Calculated properties

Calculations on orthorhombic LiCe2O3H (100) (Immm, #71) (6.9 Å thick film) with HSE06 (remark: doubtful: it includes the strain energy of another functional's geometry) yield a surface formation energy of 0.89 J m-2.